compound; symmetry; system; theory; remark; result
Eu₂O₂Se; P-3m1; -3% [11-20] uniaxial strain; r²SCAN; -; lowest zone-center optical phonon frequency (negative if imaginary) 97.88 cm-1
Mg₂Sn₂Se₃Te; Cm; using the Mg₂Pb₂Se₃Te cell parameters; GGA-PBEsol; doubtful; εs 79.2
Na2RaSiS4; I-42m; -; GGA-PBEsol; without LO-TO splitting; highest Γ-point phonon frequency 497 cm-1
MgSc₂Zn; Cmmm; -; HISS+SOC; -; calculated Eg 0.00 eV
Cs2O8IBr; I-4m2; +0.5% biaxial strain in the (001) plane; LDA; -; "strain energy 0.144 meV/atom; average of the two in-plane principal stresses (tension taken as positive) 0.230 GPa"
LuInAl₂O₆; P-3m1; -; GGA-PBEsol; -; Debye temperature from elastic constants 556.7 K
TiSnS₂Se₂; P-3m1; under an applied pressure of 6 GPa; r²SCAN+D3(BJ); -; atomic volume 20.0 Å3/atom
LaMnCoP₂; I-4m2; -; WC; -; N(E) within ~0.2 eV of EF 0.698 states/eV per atom
Zr₇Mo; P4/mmm; using the Ta₇Mo cell parameters; GGA-PBEsol; doubtful; "phonon-limited basal-plane resistivity at room temperature 46.33 μΩ-cm; phonon-induced electrical resistivity in the c direction at room temperature 54.99 μΩ-cm; electron-phonon mass enhancement parameter λ 2.009; electronic mean free path ℓ at room temperature 1.218 nm"
AuLi; Pmma; -; HSE06; -; "N(E) within ~0.4 eV of EF 0.192 states/eV per atom; highest Gamma-point phonon wavenumber of the calculated cell 344.2 cm-1"
MoSi2-type HfPd₂; -; -; GGA-PBEsol; without LO-TO splitting; highest Γ-point phonon frequency 191 cm-1
Cs₂AuCl; Fm-3m; -; HSEsol; -; lowest zone-center optical phonon frequency (negative if imaginary) 54.61 cm-1
La₂Pd₂PBiO₂; P4mm; under an applied pressure of 5 GPa; r²SCAN; -; N(E) within ~0.2 eV of EF 0.424 states/eV per atom
Mg₂NiAg; P4/mmm; -; SevenNet-0 (machine-learned potential); -; ΔHf -0.23 eV per atom
InGa₂N₃; I-4m2; -; GLLB-SC; -; calculated Eg 1.53 eV
CaMoB₄; P6/mmm; -; GGA-PBEsol; -; "c33 369.8 GPa; c44 176.9 GPa; polarization-averaged intraband plasma energy 4.584 eV; free-carrier plasma energy in the ab plane 5.299 eV; c-axis unscreened plasma energy 2.626 eV; ρ0λ averaged over transport directions 14.90 10⁻¹⁶ Ω m²"
Mg₂Zn₂SnSiO₈; C2/m; -; r²SCAN; -; calculated Eg 3.21 eV
AuSiAs; R3m; -; optB88-vdW; without LO-TO splitting; highest Γ-point phonon frequency 472 cm-1
K2NiF4-type Ca₂SiO₄; I4/mmm; +0.8% [110] uniaxial strain; GGA-PBEsol; -; calculated Eg 4.30 eV
CsRbLi₂Se₂; P4mm; using the CsKLi₂Se₂ cell parameters; M06-SX; -; calculated minimum direct band gap 3.471 eV
InAl6Sb7; R3m; -; r²SCAN; -; B0 54 GPa
NbTaS3Se; P3m1; -; rVV10; -; B0 47 GPa
ZrTiZn₂Cu₂In₂; P-4m2; -; GGA-PBEsol; -; room-temperature resistivity 34.9 μΩ-cm
Co₅Si; Cmmm; -; PBEsol+DMFT; -; "maximum dynamically screened moment of a d shell in the paramagnetic state 0.496 μB; largest instantaneous d-shell magnetic moment 1.516 μB; m*/m_band 1.781"